Computed values

Compound	Symmetry	Case	Functional	Density of states within about 0.2 eV of the Fermi level [states/eV per atom]
face-centered cubic Pd	-	(111) surface plane, 4.5 Å thick film	PBEsol	2.379
TiTaCAl	R3m	(11-20) surface, 6.1 Å film	PBE	0.692
TaWN2	P3m1, no. 156	-	LDA	0.771
Hf2Ta3C5	I4/mmm, no. 139	(110) surface plane, 9.1 Å thick film	r2SCAN+rVV10	0.225
NbMoN2	P6_3/mmc, no. 194	(11-20) surface plane, 7.2 Å thick film	PBEsol	0.607
NbSSe	P3m1, no. 156	atomically thin sheet, layer number N = 1	LDA	0.682
VRuN	I-4m2, no. 119	(100) surface plane, 8.1 Å thick film	PBE	0.734
epsilon-Ti2N	P4_2/mnm, no. 136	-	LDA	0.491